Calculated properties

* TiN (Fm-3m, #225), cleavage through a sheet of W on Ti sites in the (100) plane, W sheet, 2.79 per nm² or 1 per 4 primitive cells of the plane, charge-balanced cell, separation between atomic planes 2.12 Å apart, outermost atoms Ti and N on either side: PBEsol on rescaled r²SCAN geometries (remark: not checked against measurements; may be of another magnetic state) rigid ΔW_sep per W atom (doped minus pure crystal) 0.20 eV, maximum traction under rigid separation (estimated at the r2SCAN peak-traction opening) 35.6 GPa, estimated change in peak cohesive stress (σ_max − σ_max,pure)/σ_max,pure at the r2SCAN peak-traction opening 6.0 %